Computed values

r²SCAN+rVV10 predicts that a random alloy of Ba4GeAs3P (P-43n, #218) has a mean nearest neighbour distances (Ge–As) of 2.48 Å and a mean nearest neighbour distances (Ge–P) of 2.37 Å.

r²SCAN gives a random alloy of Ba3VPO8 (R-3m, #166) a mean nearest neighbour distances (V–O) of 1.71 Å and a mean nearest neighbour distances (P–O) of 1.55 Å.

r²SCAN+U predicts that a random alloy of CaV0.75Ti0.25O3 (Pnma, #62) has a mean nearest neighbour distances (V–O) of 1.93 Å and a mean nearest neighbour distances (Ti–O) of 1.95 Å.

r²SCAN+U predicts that a random alloy of Zn0.5Mg0.5V2O4 (I41/a, #88) has a mean nearest neighbour distances (Zn–O) of 1.97 Å and a mean nearest neighbour distances (Mg–O) of 1.97 Å.